DFT results

[r2SCAN+rVV10] NbRb2I4Br2 [C2/m, #12]: volume = 38 Å³/atom
[DFT (r2SCAN)] AuAgTiMg [F-43m, #216]: interband imaginary permittivity ε″ at 0.5 eV = 61, interband imaginary permittivity ε″ at 0.75 eV = 54, interband imaginary permittivity ε″ at 1 eV = 37, interband imaginary permittivity ε″ at 1.25 eV = 25, interband imaginary permittivity ε″ at 1.5 eV = 19, interband imaginary permittivity ε″ at 2 eV = 14
[DFT (r2SCAN)] lanthanum tantalate [P2/c, #13]: average electron effective mass = 1.80 m0
[r2SCAN+U] PuNa5O5 [C2/m, #12]: average partial charge on sodium by Bader partitioning = 0.85 e, average partial charge on plutonium by Bader partitioning = 2.51 e, average partial charge on oxygen by Bader partitioning = -1.36 e
[DFT (r2SCAN)] Al4Ga3CuBa2 [P-4m2, #115]: shortest Cu–Al bond length = 2.59 Å, shortest Ga–Al bond length = 2.59 Å, shortest Ba–Ga bond length = 3.42 Å
[r2SCAN+U shifted to the HSE06 gap] W2CoLa2Sr2O12 [R-3m, #166]: no(589 nm) = 2.30, c-axis refractive index at 589 nm = 2.22
[r2SCAN+U] BiFeTaO6 [P42nm]: shortest Ta–O bond length = 1.95 Å, shortest Fe–O bond length = 2.02 Å, shortest Bi–O bond length = 2.19 Å
[DFT (r2SCAN)] Ag4ZrMg5 [P4/mmm, #123]: formation enthalpy = -0.2 eV per atom